DFT results

Crystal  Symmetry  Case  Functional  Remark  Substitution energy [eV]
hexagonal GeSb4Te7  P-3m1  Zr substituting for Sb (site 2 of 2), 1 in 16  PET-OMat-S (machine-learned potential)  doubtful: it includes the strain energy of another functional's geometry  -1.76
TaTi3Si2Ge2  Pmm2  zirconium replacing tantalum (ZrTa), 1 in 4  DFT (PBEsol)  -  -0.68
GaSn2Sb  I-42d  Pb substituting for Ga, 1 in 8  r2SCAN+rVV10  -  0.85
HfZr3C2S2  P3m1  selenium replacing sulfur (SeS) (next to 3 Hf and 3 Zr), 1 in 8  DFT (PBEsol)  -  0.83
Y8Sb3PTe4  R-3m  lead replacing antimony (PbSb), 1 in 6  DFT (PBEsol)  -  1.27
spinel zinc gallate  Fd-3m  selenium replacing oxygen (SeO), 1 in 16  DFT-LDA  doubtful: it includes the strain energy of another functional's geometry  4.92
SiGe  P-6m2  As substituting for Ge (site 1 of 3), 1 in 24  PET-OMat-S (machine-learned potential)  -  0.24
InGaN2  Pm  zinc replacing gallium (ZnGa) (site 2 of 3), 1 in 6  DFT (PBEsol)  -  2.21
La2Pd4InAl  P-3m1  Sn substituting for In, 1 in 4  PET-OMat-S (machine-learned potential)  -  -0.27
NiAl7  Fm-3m  zinc replacing aluminum (ZnAl) (next to 12 Al), 1 in 28  MS-PBEl  doubtful: it includes the strain energy of another functional's geometry  0.20
double perovskite La2ZnPtO6  -  selenium replacing oxygen (SeO) (site 3 of 3), 1 in 24  r2SCAN meta-GGA  -  4.29
HfFePd6  P63/mmc  cobalt replacing palladium (CoPd) (site 2 of 2), 1 in 24  r2SCAN meta-GGA  -  0.96
Cu2C3S3  P-1  Rh substituting for S (site 1 of 3), 1 in 12  DFT (PBEsol)  -  2.83
Ca2Nb2O7 (calcium pyroniobate)  Fd-3m  molybdenum replacing niobium (MoNb), 1 in 8  r2SCAN meta-GGA  -  3.35
Cu2CdGeSSe3  P1  sodium replacing cadmium (NaCd), 1 in 5  HSE06 hybrid DFT  doubtful: the k-mesh, or the interpolation on it, may be too coarse  0.17
thortveitite-type scandium pyrogermanate  -  indium replacing germanium (InGe), 1 in 6  SevenNet-l3i5 (machine-learned potential)  -  2.78
half-Heusler VRuSb  F-43m  Ir substituting for Ru, 1 in 8  DFT-LDA  doubtful: it includes the strain energy of another functional's geometry  -0.19
Ge4SeTe3  Cm  bromine replacing selenium (BrSe), 1 in 4  r2SCAN meta-GGA  -  0.64
Heusler FeCo2Ge  Fm-3m  molybdenum replacing cobalt (MoCo), 1 in 16  SevenNet-l3i5 (machine-learned potential)  -  0.62
orthorhombic tungsten diphosphide  -  iron replacing tungsten (FeW), 1 in 12  MACE-MPA-0 (machine-learned potential)  -  0.95
Co5Al6  C2/m  Fe substituting for Co (14-fold site), 1 in 15  DFT (PBEsol)  -  0.40
HgGa4Sb4Te  R3m  arsenic replacing antimony (AsSb) (site 3 of 4), 1 in 16  optB88-vdW  doubtful: it includes the strain energy of another functional's geometry  -0.18
chalcopyrite silver aluminum telluride  -  gallium replacing aluminum (GaAl), 1 in 8  r2SCAN meta-GGA  -  0.41
beta-gallium telluride  -  cadmium replacing tellurium (CdTe), 1 in 16  DFT-LDA  doubtful: it includes the strain energy of another functional's geometry  2.19
NaC2O2  P21/c  calcium replacing sodium (CaNa), 1 in 8  DFT (PBEsol)  -  -0.88
YCo2P2  P4/nmm  ruthenium replacing cobalt (RuCo) (4-fold site), 1 in 16  r2SCAN meta-GGA  doubtful  -0.23
BaAu2GaAl  Cmme  nickel replacing gold (NiAu) (4-fold site), 1 in 12  PET-OMat-S (machine-learned potential)  -  0.82
pyrochlore lutetium stannate  -  cadmium replacing lutetium (CdLu), 1 in 8  DFT (PBEsol)  -  8.03
LaTaN2O  Fmm2  germanium replacing nitrogen (GeN) (4-fold site), 1 in 12  PET-OMAD-S (machine-learned potential)  -  3.03
Ti2GaC MAX phase  -  selenium replacing carbon (SeC), 1 in 8  vdW-DF3-opt2  doubtful: it includes the strain energy of another functional's geometry  2.00
SrMg6Ge2  P4/mmm  zinc replacing germanium (ZnGe), 1 in 8  r2SCAN meta-GGA  doubtful  0.60
AlGa  Amm2  silicon replacing aluminum (SiAl) (next to 8 Al and 2 Ga), 1 in 15  DFT (PBEsol)  -  0.24